Computed values

- Sc4InN5 in I4/m, +2% biaxial strain in the (001) plane, other dimensions held: HSE06 computed band gap 2.0 eV
- AgVW2O8 in C2/c: PBE+U formation energy -2.0 eV per atom
- SrCaTi2O6 in I-42m, -4.5% biaxial strain in the (001) plane: optB88-vdW (remark: doubtful) mean electron effective mass 1.05 electron masses
- Mo5Ag in P2/m, +2% uniaxial strain along [001], other dimensions held: EAM (force field) energy relative to the unstrained cell 6.826 meV/atom, uniaxial stress, positive in tension 6.693 GPa